Simulation summary

## OH-terminated α-cristobalite SiO2(101) with 4.9 OH nm⁻² as single silanols, reaction O-H* + O-AlMe(OiPr)* → (O)2Al(OiPr)* + CH4 (later ligand exchange; following O-H* + AlMe2(OiPr) → O-AlMe(OiPr)* + CH4; the grafted Al is bonded to one O and one OH of the surface), 1.63 nm² supercell
r2SCAN+rVV10 results
remark: charges from the smooth valence density
Bader charge of the reacting O atom at the transition state: -1.54 e
Bader charge of the reacting H atom at the transition state: 0.53 e
Bader charge of the reacting Al atom at the transition state: 2.45 e
Bader charge of the reacting C atom at the transition state: -0.67 e